First-principles data

r2SCAN+rVV10 gives a neutral Zn atom on Al's site in bare AlSb(110) surface (surface supercell of 1.61 nm²) a mean length of the Zn atom's bonds to the host (in the top atomic layer) of 2.61 Å, a mean length of the Zn atom's bonds to the host (in the second atomic layer) of 2.67 Å, a mean length of the Zn atom's bonds to the host (in the third atomic layer) of 2.63 Å, a mean length of the Zn atom's bonds to the host (in the fourth atomic layer) of 2.63 Å and a mean length of the Zn atom's bonds to the host (in the sixth atomic layer) of 2.63 Å.